Simulation summary

Co-doped Σ5 (210)[001] symmetric tilt grain boundary in fcc Rh, substitutional at Rh site, 1.24 solute atoms/nm² by LDA + Landauer transport (remark: the same calculation in r2SCAN missed its lab check on pure metals' clean boundaries; what a magnetic solute adds depends strongly on the functional; may not be converged) → additional specific resistance due to the solute 0.025 fΩ m², specific resistance (resistance × area) 0.341 fΩ m², mean electron reflection probability 44.4 %, areal Landauer conductance 1.303 ×10¹⁵ S/m²
a free-standing (011) film of 8 cation layers cut from monoclinic (P21/c) HfO2, at +1.5% biaxial strain, bare by one-shot HSE06 on r2SCAN+rVV10 orbitals and geometries (remark: this method missed its lab check; the k-mesh can miss a band edge) → E_vac − E_VBM(bulk) averaged over both surfaces 6.98 eV
amorphous Al2O3 surface at a coverage of 7.2 OH per nm², C atom (bonded to 3 H and C; one of 3 alike) of intact adsorbed AlEt3, coverage = 0.90/nm2 by PBEsol ΔSCF on r2SCAN+rVV10 geometries (remark: not checked against measurements; one small patch, and a learned potential made the glass; the surface is metastable, as it has a lower form) → C 1s core-level shift (CLS) referenced to the C atom with 3 H and one C as neighbors in an isolated triethylaluminum (TEA) molecule -1.40 eV
MoF2* dissociation to MoF* + F* at the (111) surface of molybdenum by r2SCAN+rVV10//rev-vdW-DF2 (remark: the same calculation in rev-vdW-DF2 missed its lab check) → intrinsic activation energy of the surface step, from the adsorbed reactant 0.38 eV
single interstitial Mo atom in a-GeO2, charge state 0, averaged over cells by r2SCAN (remark: not checked against measurements; a learned potential made the glass; an electronic state is unsure; a saddle is unconfirmed; a lower path may be missing; charge or spin leaves the guest in some cells) → energy barrier to migrate 10 Å from the most stable site 6.99 eV
tetragonal MgF2, point defect P_{F}, optimal growth conditions for doping, P at -0.18 eV and F at -5.14 eV on a chemical-potential scale where the pure elements are 0 by r2SCAN with HSE06 band edges (remark: an unsure finite-size correction; not checked against measurements) → defect formation energy of the +4 charge state for EF at the valence band edge -10.40 eV, defect formation energy of the +3 charge state for EF at the valence band edge -7.81 eV, defect formation energy of the +2 charge state for EF at the valence band edge -4.30 eV
Ti-doped Pbcn HfO2 (6.25 cat.% Ti), fully relaxed, single Hf30Ti2O64 SQS by LDA (remark: not checked against measurements) → pseudocubic short-axis length 4.862 Å, median of the three pseudocubic lattice parameters 5.125 Å, largest pseudocubic lattice parameter 5.628 Å
amorphous In-Ga-Zn-O (In:Ga:Zn = 1:4:1), O atom (bonded to 2 Ga and 1 Zn at 1.84 to 1.91 Å), quenched structure 1, no defects by LAK on r2SCAN geometries (remark: such values missed their lab check; a learned potential made the glass) → NQCC C_Q for ¹⁷O 4.83 MHz
hydroxylated monoclinic ZrO2(-111) facet bearing 4.5 bridging OH groups per square nanometer, reaction O-H* + Mo(MeCp)(CO)2(NO) → O-Mo(CO)2(NO)* + MeCpH (Mo(MeCp)(CO)2(NO) = dicarbonyl(methylcyclopentadienyl)(nitrosyl)molybdenum), at a gas pressure of 10 Pa, in a 1.33 nm² simulation cell by transition-state theory on r2SCAN+rVV10 (remark: not checked against measurements; with estimated vibrations) → Arrhenius activation energy for desorption of the gaseous product at 250 °C 0.48 eV, log10 of the pre-exponential factor for product desorption in s⁻¹ at 250 °C 17.4, log10 of the desorption rate constant of the gaseous product in s⁻¹ at 250 °C 12.7
InGaZnO4 [#10], point defect Zn_{Ga}, Ga and Zn ordered in rows, charge +1, spin 1, about Cs symmetry, nucleus: O with 1 Ga at 1.93 Å and 2 Zn at 2.05 to 2.08 Å, with the most spin, mean of 2 alike by r2SCAN on HSE06 geometries (remark: a mean over unlike nuclei or directions) → ¹⁷O quadrupolar coupling constant CQ -2.66 MHz, Voronoi spin population of the atom 0.344 electrons
amorphous SiO2 with 4.1 OH per nm², reaction [C4H9O3P]H* + RuO4 → [C4H9O3P]ORuO2(OH)* at a full inhibitor layer of butylphosphonic acid (bound by BuPO3H2 + OH* → PC4H10O3* + H2O; 3.4 per nm²), 1.45 nm² cell by HSE06-D3(BJ)//r2SCAN+rVV10 (remark: not checked against measurements; its electronic state is in doubt; one patch of a glass that a learned potential made; the slab has a lower form) → transition-state energy relative to the separated reactants 0.59 eV, energy barrier with respect to the adsorbed state 1.29 eV
amorphous Ga-Zn oxide (Ga:Zn = 1:1), O atom (bonded to 2 Ga and 1 Zn; 1.88 Å from the defect) at an O vacancy holding two H (charge +2; as one H on metal and a hydroxyl; the missing O was bonded to 2 Ga and 1 Zn; nearest metals Ga at 1.7 Å, Ga at 2.1 Å, Zn at 2.2 Å, Zn at 3.3 Å and Zn at 3.5 Å) by r2SCAN (remark: such values missed their lab check; a learned potential made the glass) → NQCC C_Q for ¹⁷O 3.91 MHz, ηQ 0.39